Computed values

ScPbPI2 (P-6m2, No. 187) / r2SCAN meta-GGA / hole mass (harmonic mean over directions) 1.088 m_e
orthorhombic MgGeN2 (Pna21), +3% uniaxial strain along [010], other dimensions held / GLLB-SC / hole mass (harmonic mean over directions) 0.663 m_e
RbH8AlN4 (P4/n, No. 85) / DFT (PBEsol) (remark: doubtful) / hole mass (harmonic mean over directions) 5.715 m_e
ScGe2SbTe5 (P3m1, No. 156), shear strain of +1.5% between the [1-100] and [0001] directions / rVV10 / hole mass (harmonic mean over directions) 0.161 m_e / energy relative to the unstrained cell 0.581 meV/atom / shear stress 0.408 GPa
ordered Sn0.5Ge0.5S (Pmn2_1, No. 31) / DFT-LDA / hole mass (harmonic mean over directions) 0.243 m_e / shear modulus (Hill average) 30.82 GPa / Young's modulus (Hill average) 76.97 GPa / Poisson's ratio (Hill average) 0.249
brownmillerite Ba2In2O5 / WC (remark: doubtful) / hole mass (harmonic mean over directions) 0.742 m_e
Ta3VO10 (Pm), at 9 GPa / WC / hole mass (harmonic mean over directions) 2.102 m_e
Li4WO4 (I4/mmm, No. 139) / r2SCAN meta-GGA (remark: doubtful) / hole mass (harmonic mean over directions) 0.277 m_e